Computed values

Crystal, Space group, System, Method, Remark, Result
NH₂/NH-terminated β-Si₃N₄(0001) with 6.0 NH₂ nm⁻² and 6.0 NH nm⁻², -, "Si atom (in Cl2Si; bonded to 2 Cl, and to N of the surface) of the adsorbed product of the step N-SiCl3* + H → N-SiCl2* + HCl (earlier: SiCl4 binds at N-H and loses Cl as HCl), coverage 0.67 per nm²", r²SCAN ΔSCF on r²SCAN+rVV10 geometries, "not checked against measurements; the product may have lower forms; less sure, as electrons probably drifted into a level that the hole pulls down", core-level Si 2p3/2 binding-energy shift (relative to Si bonded to 4 Cl in gaseous SiCl4) -3.88 eV; final-state (screening) part of the Si 2p3/2 shift (relative to Si bonded to 4 Cl in gaseous SiCl4) -1.27 eV
"Hf₀.₅Zr₀.₅O₂ in the tetragonal P42/nmc structure with Sc replacing 6.25% of the cations, charge-balanced by vacancies on 1.56% of the O sites", -, "clamped to the polar phase's (001) plane at 0% biaxial strain, in its own lowest orientation, one quasi-random Hf15Zr15Sc2O63 cell", DFT-PBEsol, not checked against measurements, shortest edge of the pseudocubic cell 5.034 Å; middle edge of the pseudocubic cell 5.053 Å; longest edge of the pseudocubic cell 5.233 Å
gaseous SiFBrI, -, name: bromofluoroiodosilyl radical, ωB97M-V//ωB97X-D3(BJ), not checked against measurements, vertical ionization energy 8.72 eV; vertical electron affinity 2.17 eV; adiabatic electron affinity 3.16 eV; anion vertical detachment energy 3.73 eV
CO₂ adsorbed on silicon (100)-(2×1) terminated with one H per dimer atom, -, "coverage 0.85 per nm², intact", r²SCAN+rVV10, "at best metastable, as a reacted form is lower in r2SCAN+rVV10", net Bader charge on the adsorbate -0.03 e; vacuum level shift on adsorption 0.03 eV
molybdenum monophosphide (MoP), P-6m2, "solute Co atoms, rich limits set by the pure elements or spontaneous vacancies, ignoring other compounds", PBEsol on r²SCAN geometries, the same calculation in r2SCAN missed its lab check, "equilibrium activation energy of diffusion by Mo vacancies, from its most stable site (Mo-rich) 6.21 eV; equilibrium activation energy of diffusion by Mo vacancies, from its most stable site (P-rich) 4.69 eV"
gas-phase ion-pair formation e⁻ + GaMeF → GaF⁺ + CH3⁻ + e⁻, -, -, ωB97M-V//ωB97X-D3(BJ), not checked against measurements, thermochemical threshold energy at 0 K 11.24 eV
SiH₃F(ads) → SiH₃(ads) + F(ads) on Si-terminated CoSi₂(111), -, -, harmonic transition-state theory on r²SCAN+rVV10//rev-vdW-DF2, the same calculation in rev-vdW-DF2 missed its lab check on barriers, "log10 of the forward rate constant in s⁻¹ (200 °C) 3.7; log10 of the forward rate constant in s⁻¹ (300 °C) 5.1; log10 of the forward rate constant in s⁻¹ (400 °C) 6.2; log10 of the backward rate constant in s⁻¹ (300 °C, per site at unit coverages) -1.0; log10 of the reaction probability per collision from the gas (300 °C) -7.6"
gas-phase ligand exchange SiCl4 + SiH2Cl2 → SiHCl3 + SiHCl3, -, -, ωB97X-D3(BJ), -, reaction entropy at 298 K and 1 bar 10.1 J/(mol K); zero-point contribution to the reaction enthalpy 1.4 kJ/mol
"Si(OSiH₃)₂(OH)-OSiH₃ + OH⁻ + N(CH₃)₄⁺ reaction (aqueous, Si-O cleavage, SiO₂ cluster model)", -, "3 further explicit waters, etchant at 1 mol/L, its parts already together, associative path", r²SCAN-D4/SMD//B3LYP-D4, this method missed its lab check, "Gibbs energy of the reactant complex relative to the separated reactants (25 °C) -27.4 kJ/mol; Gibbs energy of the first transition state relative to the separated reactants (Si-O forms and H transfer, 25 °C) 38.1 kJ/mol; Gibbs energy of the intermediate relative to the separated reactants (adduct, 25 °C) -5.3 kJ/mol; Gibbs energy of the second transition state relative to the separated reactants (Si-O breaks, 25 °C) 14.2 kJ/mol; Gibbs energy of the product complex relative to the separated reactants (25 °C) -23.8 kJ/mol"
Cu₂LiSi, Fm-3m, -, r²SCAN + Boltzmann transport, this method missed its lab check, "electron mean free path at 295 K, as ρλ over the phonon-limited resistivity 17.2 nm; current-weighted electron mean free path at 295 K 18.8 nm"
RhAl(110)/Pca2_1-Hf₀.₅Zr₀.₅O₂(001)/RhAl(110) heterostructure under short-circuit boundary conditions, -, "8 cation planes thick, ordered alloy, CsCl-type RhAl strained to fit the film, abrupt single-domain model, polarization counted from cubic fluorite, polarized from bottom to top, with one O vacancy in the outermost layer at the bottom interface, one per 79 Å², neutral cell, planes counted from the interface that the polarization points away from", r²SCAN+rVV10, not checked against measurements, density of states at the Fermi level in cation plane 1 0.046 per eV per cation; density of states at the Fermi level in cation plane 2 0.0019 per eV per cation; density of states at the Fermi level in cation plane 3 0.00018 per eV per cation; density of states at the Fermi level in cation plane 4 1.4e-05 per eV per cation; density of states at the Fermi level in cation plane 5 3.1e-05 per eV per cation; density of states at the Fermi level in cation plane 6 0.00037 per eV per cation
3C-carborundum, -, "point defect Ge_Si, neutral, 1e20 defects/cm³", r²SCAN + T-matrix and Boltzmann transport, this method missed its lab check; may not be converged in the phonon mesh, reduction of the lattice thermal conductivity at 300 K 48 %; added thermal resistivity at 300 K 1.8 m K/kW